DFT results

Crystal & Symmetry & System & Method & Remark & Result \\
\hline
Sc4BiSe3 & Pmmm & - & r²SCAN & - & formation energy -1.53 eV per atom \\
TiWS2Se2 & P-3m1 & under biaxial strain of +1% in the (0001) plane & r2SCAN+D3(BJ) & - & volume 20.2 Å³ per atom \\
Eu2GeN2O2 & P-3m1 & - & PBEsol+SOC & - & density of states within about 0.2 eV of the Fermi level 1.537 states/eV per atom; largest spin moment on one atom 5.981 μB; largest orbital moment on one atom, in size 1.087 μB \\
FeCoNi6 & Cmcm & under biaxial strain of +1% in the (010) plane & PBEsol & - & longest distance from Ni to its first shell of neighbours 2.514 Å; strain normal to the (010) plane -1.170 % \\
Hf2PtS2Se4 & Cm & uniaxial [001] strain of +2%, laterally clamped & r2SCAN+D3(BJ) & - & mean electron effective mass 1.50 electron masses \\
TaMo2O8 & P-3m1 & - & rev-vdW-DF2 & - & density of states within about 0.4 eV of the Fermi level 0.285 states/eV per atom \\
Sr2SnS3 & C2/c & - & PBEsol & - & volume 25.9 Å³ per atom \\
BaNdV2O5 & P4/mmm & fixed BaNdMn2O5 cell & PBEsol+SOC & - & net magnetic moment 0.44 μB per atom \\
Ca3NiTiO6 & R-3c & - & PBEsol & - & net magnetic moment 0.18 μB per atom \\
NpO2F2 & R-3m & - & BEEF-vdW & - & lowest optical phonon at the zone centre (negative if imaginary) 68.53 cm⁻¹ \\
BeAg2SnS4 & I-42m & - & vdW-DF3-opt2 & doubtful: the gap is so narrow that the bands may be inverted & hole mass (harmonic mean over directions) 0.177 m_e \\
TaCd & Cmme & - & OFR2 & - & density of states within about 0.2 eV of the Fermi level 0.480 states/eV per atom; mean Fermi velocity 5.173 10⁵ m/s \\